{"compound": "the aqueous cleavage of the Si-O bond of Si(OH)3-OAl(OH)3⁻ (a cluster model of a silicate of Al) by OH⁻", "system": "3 further explicit waters, etchant at 1 mol/L, associative path", "method": "PBE0-D3(BJ)/SMD//B3LYP-D4", "remark": "this method missed its lab check; continuum solvation is poor at so high a charge; includes the metal's uptake of water; the metal may hold too few waters; forms with a further bridge, which can be much lower, were left out", "G_rel of intermediate 2 (adduct, 25 °C, reference: reactants at infinite separation) [kJ/mol]": 63.2}